RPBE//rev-vdW-DF2 run on the reaction H2* → 2 H* on Rh(111) precovered with 2.5 acac per nm², 1.57 nm² cell, acac: acetylacetonate (remark: the clean surface's cell may differ in width) finished: transition-state destabilization relative to the clean surface, both energies referenced to the gas (positive = less stable) = 0.22 eV
rev-vdW-DF2 run on reaction Ru(tmm)(CO)3* → Ru(tmm)(CO)2* + CO* on Ru(0001) precovered with 3.1 tmm per nm², 1.59 nm² cell, tmm: trimethylenemethane (remark: this method missed its lab check on clean surfaces' barriers; getting through the layer probably has a higher barrier; it binds differently on the clean surface; the clean surface's value is doubtful) finished: transition-state destabilization relative to the clean surface, both energies referenced to the gas (positive = less stable) = 3.62 eV
optB88-vdW//rev-vdW-DF2 run on the reaction MoBr4* → MoBr3* + Br* on Mo(110) precovered with 8.0 N per nm², 1.12 nm² cell (remark: the same calculation in rev-vdW-DF2 missed its lab check on clean surfaces' barriers; the saddle has no imaginary mode on a rigid slab; the layer rearranges into a higher form than its reference, and a lower one may exist; the clean surface's value is doubtful) finished: transition-state destabilization relative to the clean surface, both energies referenced to the gas (positive = less stable) = 3.34 eV